Calculations on a two-dimensional crystal of Sn2SSe3 (Pc, monoclinic) (1-layer) with optB88-vdW (remark: doubtful) yield an electron affinity of 5.31 eV.

With HSE03, we obtain for the (100) surface of In2GaAs2Sb (Imm2) (4.3 Å film) an electron affinity of 3.42 eV.

Calculations on the (11-20) surface of Ca3SSe2 (P-6m2) (4.1 Å film) with revPBE+D3(BJ) yield an electron affinity of 2.58 eV.

Calculations on the (100) surface of titanium orthosilicate (Pmn21, orthorhombic) (d_slab = 8.4 Å) with DFT-PBEsol yield an electron affinity of 3.98 eV.

Calculations on a two-dimensional crystal of chromium tribromide with HSEsol yield an electron affinity of 4.30 eV.

With HSE06@PBE, we obtain for the (110) surface of zinc-blende cadmium selenide (F-43m, cubic) (d_slab = 12.9 Å) an electron affinity of 4.31 eV. When CdSe (wurtzite, P63mc) is measured, the electron affinity is 4.95 eV (300 K).

With PW91, we obtain for the (11-20) surface of w-indium nitride (d_slab = 3.5 Å) an electron affinity of 4.43 eV. When InN (P63mc) is measured, the electron affinity is 5.8 eV.

Calculations on the (11-20) surface of Zn3MgS4 (P3m1, trigonal) (d_slab = 5.7 Å) with RPBE yield an electron affinity of 2.72 eV.

Calculations on the (11-20) surface of Ga2In3As5 (R3m) (8.4 Å film) with r²SCAN+rVV10 yield an electron affinity of 3.91 eV.

With PBE+D3(BJ), we obtain for a two-dimensional crystal of Bi2O2BrCl (Imma, orthorhombic) (2-layer slab) an electron affinity of 4.80 eV.

Calculations on the (010) surface of sodium hydrosulfide (P21/m, monoclinic) (d_slab = 9.0 Å) with hybrid DFT (HSE06) yield an electron affinity of 1.93 eV.

Calculations on the (010) surface of GeSiO4 (Pc, monoclinic) (d_slab = 21.2 Å) with DFT-PBE yield an electron affinity of 5.16 eV.